Simulation summary

Q: What does r2SCAN+rVV10 with HSE06 band edges give for Pnma FeB(210) on Fm-3m LiF(100) (remark: this method failed a lab check: a barrier's change between two metals on one substrate)?
A: The n-SBH is 6.81 eV and the p-SBH is 5.04 eV.

Task: estimate the r2SCAN with HSE06 band edges result for the ScAs/diamond(001) interface (remark: this method failed its lab check).
Answer: n-SBH 4.27 eV and p-SBH 1.03 eV